| Crystal | Case | Theory | Remark | Result |
|---|---|---|---|---|
| H* transfer to an acac ligand of Cu(acac)2* giving Cu(acac)* + Hacac* on Cu(111) | Hacac: acetylacetone (enol), acac: acetylacetonate | rev-vdW-DF2 | this method puts whole depositions too far uphill | reaction energy (each species adsorbed separately) -0.14 eV |
| the reaction CCCCC* → CCC* + C2* on Al/Sc-terminated Al3Sc(111) | - | rev-vdW-DF2 | not checked against measurements; the surface itself rearranges | reaction energy (each species adsorbed separately) -0.21 eV |
| H-terminated Si(111) (one H per surface Si atom) | etch step (*Si)3Si• + BCl3(g) → (*Si)3SiCl + BCl2(g) (the dangling bond taking Cl from BCl3), cell area 1.15 nm² | HSE06-D3(BJ)//r²SCAN+rVV10 with a ωB97M-V cluster correction | not checked against measurements | reaction energy (from the separated reactants to the separated products) 0.84 eV; reaction energy (from the separated reactants to the adsorbed products, before desorption) 0.58 eV; desorption energy of the gaseous product 0.26 eV |
| the reaction SiF* → F* + Si* on Si/Ti-terminated C54-TiSi2(131) (axes a < b < c) | - | r²SCAN+rVV10//rev-vdW-DF2 | not checked against measurements | reaction energy (each species adsorbed separately) -0.81 eV |
| elementary step MoO(OH)Cl<sub>2</sub>* → MoO<sub>2</sub>Cl<sub>2</sub>* + H* on Si-terminated MoSi<sub>2</sub>(10-11) (hexagonal phase) | - | optB88-vdW//rev-vdW-DF2 | this method puts whole depositions too far uphill | reaction energy (each species adsorbed separately) -0.73 eV |
| transfer of one Cl atom from adsorbed cyclo[C(CH<sub>2</sub>CH<sub>3</sub>)(SiCl<sub>2</sub>)CHCHCHCH] to the surface, giving cyclo[C(CH<sub>2</sub>CH<sub>3</sub>)(SiCl)CHCHCHCH]*, on the silicon-terminated (111) facet of NiSi<sub>2</sub> | - | rev-vdW-DF2 | not checked against measurements | reaction energy (each species adsorbed separately) -0.29 eV |
| amorphous HfO<sub>2</sub> surface with an OH density of 6.7 nm⁻² | reaction Hf(NMe2)4 → HfC8H24N4(H)* (in which the surface's O-H bond parts, with what it took from the surface in brackets; Hf(NMe2)4 = tetrakis(dimethylamido)hafnium) at a full inhibitor layer of pyrrole (bound by pyrrole + OH* → C4H4N* + H2O; 3.3 per nm²), less one molecule per cell,, surface cell area 1.19 nm² | r²SCAN+rVV10 | not checked against measurements; a product has no bond to the surface, and might desorb; one patch of a glass that a learned potential made | reaction energy (from the separated reactants to the adsorbed products) -1.83 eV |
| Co(CH<sub>2</sub>CHCH<sub>2</sub>)(CO)<sub>3</sub>(ads) → Co(CH<sub>2</sub>CHCH<sub>2</sub>)(CO)<sub>2</sub>(ads) + CO(ads) on CoSi<sub>2</sub>(111) with Si termination | - | rev-vdW-DF2 | this method puts whole depositions too far uphill; an adsorbed state has a lower form, perhaps behind a barrier | reaction energy (each species adsorbed separately) -1.67 eV |
| amorphous Si<sub>3</sub>N<sub>4</sub> surface with 4.3 NH<sub>2</sub> nm⁻² and 4.3 NH nm⁻² | reaction Mo(CO)6 → Mo(CO)5* + CO at a full inhibitor layer of butanoic acid (bound by nPrCOOH + NH2* → C4H7O2* + NH3; 4.3 per nm²), less one molecule per cell,, surface cell area 1.16 nm² | r²SCAN+rVV10 | not checked against measurements; its edge-sharing tetrahedra may be unusually reactive; one patch of a glass that a learned potential made; the separated products may be too high; the slab has a lower form | reaction energy (from the separated reactants to the separated products) 0.86 eV |
| dissociation of adsorbed MoOCl<sub>2</sub> into MoCl<sub>2</sub>* and O* on Si-terminated Mo<sub>5</sub>Si<sub>3</sub>(110) | - | r²SCAN+rVV10//rev-vdW-DF2 | this method puts whole depositions too far uphill | reaction energy (each species adsorbed separately) -0.74 eV |
| model SiOCH: methylated a-SiO<sub>2</sub>, 2.8 Si-CH<sub>3</sub> nm⁻², 1.4 OH nm⁻² | reaction O-H* + Ru(dmbd)(CO)3 → O-Ru(CO)3(dmbd·H)* (Ru(dmbd)(CO)3 = tricarbonyl(2,3-dimethylbutadiene)ruthenium) at a full inhibitor layer of (dimethylamino)trimethylsilane (bound by SiMe3(NMe2) + H* → SiC3H9* + C2H7N; 0.7 per nm²), surface cell area 1.45 nm² | optB88-vdW//r²SCAN+rVV10 | not checked against measurements; one patch of a glass that a learned potential made; the slab may have a lower form | reaction energy (from the separated reactants to the adsorbed products) -0.11 eV |
| the reaction N2* → 2 N* on Si-terminated TaSi2(10-12) | - | rev-vdW-DF2 | not checked against measurements; the surface itself rearranges | reaction energy (each species adsorbed separately) -2.38 eV |
| decomposition of surface-bound NH<sub>2</sub>NH to surface-bound NHNH and hydrogen adatom on Ru(10-11) | - | rev-vdW-DF2 | not checked against measurements | reaction energy (each species adsorbed separately) -0.69 eV |
| amorphous TiO2 with 4.1 OH per nm² | reaction O-H* + Ru(EtCp)2 → O-Ru(EtCp)* + EtCpH (Ru(EtCp)2 = bis(ethylcyclopentadienyl)ruthenium) at a full inhibitor layer of ethanol (bound by EtOH + OH* → C2H5O* + H2O; 4.1 per nm²), less one molecule per cell,, 1.46 nm² cell | r²SCAN+rVV10 | not checked against measurements; one patch of a glass that a learned potential made; the separated products may be too high | reaction energy (from the separated reactants to the separated products) 2.09 eV |
| Mo(321): B2* → 2 B* | - | r²SCAN+rVV10//rev-vdW-DF2 | not checked against measurements | reaction energy (each species adsorbed separately) 0.19 eV |
| Ta(NH<sub>2</sub>)F<sub>2</sub>* → Ta(NH<sub>2</sub>)F* + F* on the N-terminated ε-TaN(10-11) surface | - | optB88-vdW//rev-vdW-DF2 | this method puts whole depositions too far uphill | reaction energy (each species adsorbed separately) -0.34 eV |
| Ti(0001) with a terrace F coverage of 0.8 nm⁻² | etch step *TiF2 + *F → TiF3(g) (the Ti is an adatom, and takes F from the terrace), 1.19 nm² supercell | rev-vdW-DF2//r²SCAN+rVV10 | not checked against measurements; its electronic state is in doubt; r2SCAN+rVV10's magnetism here may be an artefact | reaction energy (to the adsorbed products, before desorption) 0.55 eV |
| the reaction CH3CHCH2* → CH3CHCH* + H* on Si-terminated Mo3Si(110) | - | r²SCAN+rVV10//rev-vdW-DF2 | not checked against measurements | reaction energy (each species adsorbed separately) 0.07 eV |
| reaction Ir(CH<sub>2</sub>CHCH<sub>2</sub>)<sub>2</sub>* → Ir(CH<sub>2</sub>CHCH<sub>2</sub>)* + CH<sub>2</sub>CHCH<sub>2</sub>* on Si-terminated IrSi(011) (axes b < a < c) | - | RPBE//rev-vdW-DF2 | this method puts whole depositions too far uphill | reaction energy (each species adsorbed separately) -0.79 eV |
| AlFI* → AlI* + F* on Al/Ni-terminated NiAl(110) | - | r²SCAN+rVV10//rev-vdW-DF2 | this method puts whole depositions too far uphill | reaction energy (each species adsorbed separately) 0.84 eV |
| H<sub>2</sub>O(ad) → OH(ad) + H(ad) on β-Mo<sub>2</sub>N(001) (Mo/N-terminated) | - | optB88-vdW//rev-vdW-DF2 | not checked against measurements | reaction energy (each species adsorbed separately) -0.64 eV |
| Ti(NH)F<sub>2</sub>* → TiNF<sub>2</sub>* + H* on N/Ti-terminated TiN(100) | - | r²SCAN+rVV10//rev-vdW-DF2 | this method puts whole depositions too far uphill | reaction energy (each species adsorbed separately) 0.50 eV |
| dissociation of adsorbed HCl into adsorbed Cl and H on the Ru/Si-terminated (110) surface of CsCl-type RuSi | - | optB88-vdW//rev-vdW-DF2 | not checked against measurements | reaction energy (each species adsorbed separately) -0.72 eV |
| decomposition of surface-bound CH<sub>2</sub>CH to surface-bound C<sub>2</sub>H<sub>2</sub> and hydrogen adatom on Pt(111) | - | r²SCAN+rVV10//rev-vdW-DF2 | not checked against measurements | reaction energy (each species adsorbed separately) -0.15 eV |